Simulation summary

SrCuAs in P-6m2, (11-20) surface, 6.2 Å film | DFT (LDA) (remark: doubtful: it includes the strain energy of another functional's geometry) | γ_surf: 1.1 J/m2
yttrium(III) selenide in Fddd, (001) slab, 18.1 Å film | DFT (LDA) (remark: doubtful: it includes the strain energy of another functional's geometry) | γ_surf: 0.6 J/m2